{"formula": "Ru2RhCo4Ni", "sg": "P4/mmm", "xc": "MACE-MPA-0 (machine-learned potential)", "c44 [GPa]": 157.1, "Poisson's ratio (Voigt–Reuss–Hill average)": 0.262, "v_L (polycrystal) [km s⁻¹]": 6.236, "S-wave velocity of the polycrystalline material [km s⁻¹]": 3.540, "θ_D from the mean sound velocity [K]": 508.7}